r2SCAN meta-GGA predicts that Ga7Nb10 (space group P-31m) has a C33 of 311.1 GPa, a C44 of 81.63 GPa, a Poisson's ratio (Hill) of 0.265, a polycrystalline longitudinal sound velocity of 6.021 km s⁻¹, a polycrystalline transverse sound velocity of 3.406 km s⁻¹ and a Debye temperature ΘD from the average sound velocity of 439.8 K.

r2SCAN meta-GGA gives V6CO2 (space group P-31m) a C33 of 368.5 GPa, a C44 of 125.9 GPa, a Poisson's ratio (Hill) of 0.334, a polycrystalline longitudinal sound velocity of 7.864 km s⁻¹, a polycrystalline transverse sound velocity of 3.923 km s⁻¹ and a Debye temperature ΘD from the average sound velocity of 596.4 K.

r2SCAN meta-GGA gives PtZnF6 (space group P-31c) a C33 of 101.8 GPa, a C44 of 42.33 GPa, a Poisson's ratio (Hill) of 0.271, a polycrystalline longitudinal sound velocity of 3.730 km s⁻¹, a polycrystalline transverse sound velocity of 2.089 km s⁻¹ and a Debye temperature ΘD from the average sound velocity of 301.4 K.

r2SCAN meta-GGA gives Sn6AgCu (space group R-3) a C33 of 62.88 GPa, a C44 of 13.34 GPa, a Poisson's ratio (Hill) of 0.397, a polycrystalline longitudinal sound velocity of 3.188 km s⁻¹, a polycrystalline transverse sound velocity of 1.319 km s⁻¹ and a Debye temperature ΘD from the average sound velocity of 152.7 K.

r2SCAN meta-GGA gives NbZrC2 (space group P-3m1) a C33 of 512.4 GPa, a C44 of 213.4 GPa, a Poisson's ratio (Hill) of 0.203, a polycrystalline longitudinal sound velocity of 8.654 km s⁻¹, a polycrystalline transverse sound velocity of 5.283 km s⁻¹ and a Debye temperature ΘD from the average sound velocity of 756.3 K.

DFT (PBEsol) gives Ag6SrAs2 (space group P4/mmm) a C33 of 123.6 GPa, a C44 of 27.56 GPa, a Poisson's ratio (Hill) of 0.351, a polycrystalline longitudinal sound velocity of 3.707 km s⁻¹, a polycrystalline transverse sound velocity of 1.777 km s⁻¹ and a Debye temperature ΘD from the average sound velocity of 221.8 K.

HSE06 hybrid DFT predicts that PbLa2CaO6 (space group R-3) has a C33 of 124.8 GPa, a C44 of 40.53 GPa, a Poisson's ratio (Hill) of 0.268, a polycrystalline longitudinal sound velocity of 4.849 km s⁻¹, a polycrystalline transverse sound velocity of 2.730 km s⁻¹ and a Debye temperature ΘD from the average sound velocity of 362.8 K.

HSE12s predicts that Re4YBaP4 (space group P4/mmm) (at 3 GPa) has a C33 of 163.8 GPa, a C44 of 49.47 GPa, a Poisson's ratio (Hill) of 0.360, a polycrystalline longitudinal sound velocity of 4.362 km s⁻¹, a polycrystalline transverse sound velocity of 2.042 km s⁻¹ and a Debye temperature ΘD from the average sound velocity of 261.8 K.

HSE06 hybrid DFT gives KB2BiO6 (space group R-3) a C33 of 53.85 GPa, a C44 of 18.83 GPa, a Poisson's ratio (Hill) of 0.261, a polycrystalline longitudinal sound velocity of 4.649 km s⁻¹, a polycrystalline transverse sound velocity of 2.646 km s⁻¹ and a Debye temperature ΘD from the average sound velocity of 367.6 K.

HSE06 hybrid DFT gives Ti2Te (space group P63/mmc) a C33 of 239.3 GPa, a C44 of 83.39 GPa, a Poisson's ratio (Hill) of 0.262, a polycrystalline longitudinal sound velocity of 5.498 km s⁻¹, a polycrystalline transverse sound velocity of 3.122 km s⁻¹ and a Debye temperature ΘD from the average sound velocity of 382.6 K.

r2SCAN meta-GGA gives Al3CuNi2 (space group P3m1) (on the lattice of Ni2AgAl3) a C33 of 214.7 GPa, a C44 of 44.05 GPa, a Poisson's ratio (Hill) of 0.297, a polycrystalline longitudinal sound velocity of 5.404 km s⁻¹, a polycrystalline transverse sound velocity of 2.901 km s⁻¹ and a Debye temperature ΘD from the average sound velocity of 402.2 K.

r2SCAN+D3(BJ) predicts that 1T-ZrSe2 (space group P-3m1) has a C33 of 38.86 GPa, a C44 of 11.29 GPa and a Poisson's ratio (Hill) of 0.218.